Calculated properties

A sheet of WMoSe4 (Pmma) (1 layer) was studied in PBE+D3(BJ), where its cleavage energy E_cl equals 0.56 J m-2.
A sheet of HfSeTe (P3m1, #156) (4-layer-thick film) was studied in DFT-LDA, where its near-Fermi-level density of states (DOS, window half-width ≈ 0.2 eV) equals 0.240 states/eV per atom.
Within vdW-DF-cx, the neutral Ge vacancy (VGe) (site 2 of 2) in YGe2NbO8 (I-4, #82) (24-atom simulation cell) is found to have a computed width of the largest electronic gap close to E_F of 2.190 eV and a computed gap between the highest occupied and lowest unoccupied levels of 0.000 eV.
Within DFT (PBE), Al substituting for Ge in Ti2SiGe (Pmmm) (under -1.2% of biaxial strain in the (100) plane (on the ordered crystal's own axes), 1 in 8) is found to have an energy of substitution of 0.09 eV.
A sheet of W2Mo3S3Se7 (Cm, #8) (1-layer) was studied in optB88-vdW, where its computed band gap E_g equals 1.55 eV.
SnSi5 (P2/m, #10) was studied in MACE-MPA-0 (machine-learned potential), where its average volume per atom equals 22.7 Å3/atom.
a CdHgS2(100) slab (Pmn2_1, #31) (6.2 Å thick film) was studied in DFT (PBEsol), where its computed band gap E_g equals 1.66 eV.
Within DFT-LDA, YTaBr4Cl4 (P2, #3) is found to have an average volume per atom of 27.8 Å3/atom.